First-principles data

clean Cu(111), one impact of a neutral 25 eV Ar atom, incident along the normal, aimed at a point 0.1 Å from the middle of the widest gap between the top atoms, on a line that passes 1.36 Å from Cu at the top and 1.47 Å from Cu at the top, slab at 0 K, depths below the host's highest atom, negative above it
functional: r2SCAN molecular dynamics
remark: one trajectory, not a mean
distance from the projectile to the nearest atom at 36.6 fs: 1.70 Å
distance from the projectile to the nearest atom at 78.4 fs: 2.62 Å
distance from the projectile to the nearest atom at 106.8 fs: 2.81 Å
distance from the projectile to the nearest atom at 129.2 fs: 3.19 Å
distance from the projectile to the nearest atom at 149.5 fs: 3.65 Å
distance from the projectile to the nearest atom at 169.3 fs: 4.09 Å

bare Si(100), with buckled dimers (p(2×2)), one impact of a neutral 5 eV Cl atom, incident along the normal, aimed at a point 0.1 Å from the highest Si atom, on a line that passes 0.10 Å from Si at the top and 1.82 Å from Si 1.4 Å below the top, slab at 0 K, depths below the host's highest atom, negative above it
functional: r2SCAN molecular dynamics
remark: one trajectory, not a mean
distance from the projectile to the nearest atom at 109.2 fs: 3.00 Å
distance from the projectile to the nearest atom at 148.2 fs: 2.45 Å
distance from the projectile to the nearest atom at 205 fs: 2.20 Å
distance from the projectile to the nearest atom at 245.8 fs: 2.11 Å
distance from the projectile to the nearest atom at 269.8 fs: 2.10 Å
distance from the projectile to the nearest atom at 329.8 fs: 2.17 Å

clean Mo(110), one impact of a neutral 15 eV Ar atom, incident along the normal, on a line that passes 0.87 Å from Mo at the top and 0.84 Å from Mo 2.1 Å below the top, slab at 0 K, depths below the host's highest atom, negative above it
functional: r2SCAN molecular dynamics
remark: one trajectory, not a mean
distance from the projectile to the nearest atom at 1.3 fs: 4.23 Å
distance from the projectile to the nearest atom at 8.9 fs: 3.60 Å
distance from the projectile to the nearest atom at 16.6 fs: 2.97 Å
distance from the projectile to the nearest atom at 24.3 fs: 2.36 Å
distance from the projectile to the nearest atom at 32.9 fs: 1.81 Å
distance from the projectile to the nearest atom at 37 fs: 1.72 Å

clean W(100), one impact of a neutral 25 eV He atom, incident along the normal, on a line that passes 0.70 Å from W at the top and 1.57 Å from W 1.5 Å below the top, slab at 0 K, depths below the host's highest atom, negative above it
functional: r2SCAN molecular dynamics
remark: one trajectory, not a mean
distance from the projectile to the nearest atom at 10.8 fs: 1.45 Å
distance from the projectile to the nearest atom at 12.8 fs: 2.06 Å
distance from the projectile to the nearest atom at 18.9 fs: 1.80 Å
distance from the projectile to the nearest atom at 25 fs: 1.54 Å
distance from the projectile to the nearest atom at 31.4 fs: 2.06 Å
distance from the projectile to the nearest atom at 37.2 fs: 3.93 Å

bare monoclinic HfO2(-111), one impact of a neutral 50 eV Ar atom, incident along the normal, aimed at a point 0.1 Å from the highest atom, which is O, on a line that passes 0.10 Å from O at the top and 1.82 Å from Hf 0.9 Å below the top, slab at 0 K, depths below the host's highest atom, negative above it
functional: r2SCAN molecular dynamics
remark: one trajectory, not a mean
distance from the projectile to the nearest atom at 0.8 fs: 3.32 Å
distance from the projectile to the nearest atom at 5 fs: 2.67 Å
distance from the projectile to the nearest atom at 9.2 fs: 2.03 Å
distance from the projectile to the nearest atom at 13.6 fs: 1.49 Å
distance from the projectile to the nearest atom at 19.2 fs: 1.31 Å
distance from the projectile to the nearest atom at 20.4 fs: 1.35 Å

bare Pt(111), one impact of a neutral 4 eV Xe atom, incident at 45° from the normal, on a line that passes 1.59 Å from Pt at the top and 1.69 Å from Pt at the top, slab at 0 K, depths below the host's highest atom, negative above it
functional: r2SCAN molecular dynamics
remark: one trajectory, not a mean
distance from the projectile to the nearest atom at 143.3 fs: 2.36 Å
distance from the projectile to the nearest atom at 173.3 fs: 2.59 Å
distance from the projectile to the nearest atom at 245.3 fs: 3.15 Å
distance from the projectile to the nearest atom at 281.3 fs: 3.41 Å
distance from the projectile to the nearest atom at 317.3 fs: 3.76 Å
distance from the projectile to the nearest atom at 389.3 fs: 4.51 Å

rearranged form of amorphous SiO2 with F, one impact of a neutral 35 eV Ar atom, incident along the normal, aimed at a point 0.1 Å from the middle of the widest gap between the top atoms, on a line that passes 1.84 Å from F 0.5 Å below the top and 1.56 Å from O 1.2 Å below the top, slab at 0 K, depths below the host's highest atom, negative above it
functional: r2SCAN molecular dynamics
remark: one trajectory, not a mean; a learned potential made the glass
distance from the projectile to the nearest atom at 411.3 fs: 3.66 Å

bare Ru(0001), one impact of a neutral 25 eV Ar atom, incident along the normal, aimed at a point 0.1 Å from the middle of the widest gap between the top atoms, on a line that passes 1.46 Å from Ru at the top and 1.58 Å from Ru at the top, slab at 0 K, depths below the host's highest atom, negative above it
functional: r2SCAN molecular dynamics
remark: one trajectory, not a mean
distance from the projectile to the nearest atom at 1.2 fs: 4.14 Å
distance from the projectile to the nearest atom at 7.1 fs: 3.54 Å
distance from the projectile to the nearest atom at 13 fs: 2.96 Å
distance from the projectile to the nearest atom at 19 fs: 2.42 Å
distance from the projectile to the nearest atom at 25.4 fs: 1.96 Å
distance from the projectile to the nearest atom at 31.5 fs: 1.73 Å

graphite (0001) substrate, one impact of a neutral 48 eV Ar atom, incident along the normal, on a line that passes 0.08 Å from C at the top and 1.36 Å from C at the top, slab at 0 K, depths below the host's highest atom, negative above it
functional: r2SCAN molecular dynamics
remark: one trajectory, not a mean
distance from the projectile to the nearest atom at 38.5 fs: 2.31 Å
distance from the projectile to the nearest atom at 80.7 fs: 2.25 Å
distance from the projectile to the nearest atom at 93.7 fs: 2.35 Å
distance from the projectile to the nearest atom at 105.2 fs: 2.66 Å
distance from the projectile to the nearest atom at 125.3 fs: 3.57 Å
distance from the projectile to the nearest atom at 135.3 fs: 3.89 Å

Si0.5Ge0.5(100)-(2×1), with one Cl on each dimer atom, one impact of a neutral 25 eV Ar atom, incident along the normal, aimed at a point 0.1 Å from the middle of the widest gap between the top atoms, on a line that passes 1.85 Å from Ge 1.2 Å below the top and 0.23 Å from Ge 2.5 Å below the top, slab at 0 K, depths below the host's highest atom, negative above it
functional: r2SCAN molecular dynamics
remark: one trajectory, not a mean
distance from the projectile to the nearest atom at 237.8 fs: 3.90 Å